Crystal; Theory; Result
In₀.₆₂₅Al₀.₁₈₇₅Ga₀.₁₈₇₅As–In₀.₃₇₅Al₀.₆₂₅As₀.₇₅P₀.₂₅ heterointerface on InP(001); HSE06 + spin-orbit coupling; "conduction-band edge of In₀.₃₇₅Al₀.₆₂₅As₀.₇₅P₀.₂₅ above that of In₀.₆₂₅Al₀.₁₈₇₅Ga₀.₁₈₇₅As 0.662 eV; valence-band edge of In₀.₆₂₅Al₀.₁₈₇₅Ga₀.₁₈₇₅As above that of In₀.₃₇₅Al₀.₆₂₅As₀.₇₅P₀.₂₅ 0.233 eV; calculated Eg(In₀.₆₂₅Al₀.₁₈₇₅Ga₀.₁₈₇₅As) 0.856 eV; calculated Eg(In₀.₃₇₅Al₀.₆₂₅As₀.₇₅P₀.₂₅) 1.75 eV"
In0.8125Al0.125Ga0.0625As/In0.25Al0.75As0.3125Sb0.6875 on In0.875Al0.125As(001); HSE06 + spin-orbit coupling; "conduction-band edge of In₀.₂₅Al₀.₇₅As₀.₃₁₂₅Sb₀.₆₈₇₅ above that of In₀.₈₁₂₅Al₀.₁₂₅Ga₀.₀₆₂₅As 1.17 eV; valence-band edge of In₀.₈₁₂₅Al₀.₁₂₅Ga₀.₀₆₂₅As above that of In₀.₂₅Al₀.₇₅As₀.₃₁₂₅Sb₀.₆₈₇₅ -0.288 eV; calculated Eg(In₀.₈₁₂₅Al₀.₁₂₅Ga₀.₀₆₂₅As) 0.559 eV; calculated Eg(In₀.₂₅Al₀.₇₅As₀.₃₁₂₅Sb₀.₆₈₇₅) 1.44 eV"